Simulation summary

formula  system  functional  remark  thermodynamic energy threshold E_thr at 0 K [eV]
the gas-phase ion-pair formation e⁻ + Mo(C6H6)(CO)3 → Mo(C6H6)(CO)2⁻ + CO⁺ + e⁻  -  r2SCAN-D4//ωB97X-D3(BJ)  not checked against measurements  14.92
the gas-phase ion-pair formation e⁻ + CrCl2 → CrCl⁺ + Cl⁻ + e⁻  -  ωB97M-V//ωB97X-D3(BJ)  not checked against measurements  8.42
electron-attachment-induced CO loss from gas-phase W(C₆H₆)(CO)₃ giving W(C₆H₆)(CO)₂⁻  -  ωB97M-V//ωB97X-D3(BJ)  not checked against measurements  1.12
gas-phase dissociative electron attachment e⁻ + BMeBr2 → BMeBr + Br⁻  -  PBE0-D3(BJ)//ωB97X-D3(BJ)  not checked against measurements  1.09
gas-phase electron-impact dissociative ionization Ir(PH₃) + e⁻ → PH₃⁺ + Ir + 2e⁻  -  CCSD(T)//ωB97X-D3(BJ)  not checked against measurements; includes a large, rough spin-orbit shift  11.99
the gas-phase dissociative electron attachment e⁻ + In(SH)2 → In(SH) + SH⁻  -  CCSD(T)//ωB97X-D3(BJ)  not checked against measurements  -0.92
gas-phase dissociative ionization e⁻ + Si(nPr)(OMe)3 → Si(OMe)3⁺ + nPr + 2 e⁻  -  r2SCAN-D4//ωB97X-D3(BJ)  not checked against measurements  9.84
ion-pair production in the gas phase (e + Sc(SH)₂ → Sc(SH)⁺ + SH⁻ + e)  -  B2GP-PLYP-D3(BJ)//ωB97X-D3(BJ)  not checked against measurements  8.02
the gas-phase dissociative ionization e⁻ + Ga(NCO)2 → Ga(NCO) + NCO⁺ + 2 e⁻  -  CCSD(T)//ωB97X-D3(BJ)  not checked against measurements  13.72
gas-phase dissociative electron attachment e⁻ + GeCl2(OMe) → GeCl2⁻ + OCH3  -  CCSD(T)//ωB97X-D3(BJ)  not checked against measurements  0.32
dissociative electron attachment to gas-phase HCO yielding CH⁻ + O  -  ωB97M-V//ωB97X-D3(BJ)  not checked against measurements  7.05
gas-phase dissociative ionization e⁻ + CoCp(OH2) → CoCp + H2O⁺ + 2 e⁻  -  B2GP-PLYP-D3(BJ)//ωB97X-D3(BJ)  not checked against measurements  13.34
dissociative (e,2e) reaction of gas-phase CH₃OO leading to neutral OCH₃ and the O⁺ ion  parent molecule: methylperoxyl radical  B2GP-PLYP-D3(BJ)//ωB97X-D3(BJ)  not checked against measurements  16.10
gas-phase dissociative electron attachment e⁻ + HfCp(OH) → HfCp + OH⁻  -  B2GP-PLYP-D3(BJ)//ωB97X-D3(BJ)  not checked against measurements; spin-contaminated  4.05
gas-phase dissociative electron attachment e⁻ + SeEtCl → SeCl⁻ + C2H5  -  B2GP-PLYP-D3(BJ)//ωB97X-D3(BJ)  not checked against measurements  0.17
the gas-phase dissociative electron attachment e⁻ + SnH2Me → SnHMe + H⁻  -  B2GP-PLYP-D3(BJ)//ωB97X-D3(BJ)  not checked against measurements  1.39